First-principles data

Crystal, Symmetry, System, Functional, Shortest interatomic distance to Mn at the core in charge state -1 [Å], Löwdin atomic charge of Mn at the dislocation core (defect charge state -1) [e], Hirshfeld magnetic moment of Mn at the dislocation core in charge state -1 [μ_B], "Distance r from the core center, most stable site, charge state -1 [Å]", ΔV/V (Voronoi) of its most favorable site in the clean core (q = -1) [%]
gallium arsenide, F-43m, "Mn substituting for Ga at the As core of a 30° Shockley partial, Burgers vector 1/6⟨112⟩, line along ⟨110⟩, glide plane (111), core structure: glide set, with its core atoms paired along the line, one defect per 16.0 Å of line", DFT (r2SCAN), 2.52, 1.08, 4.40, 2.2, 8.0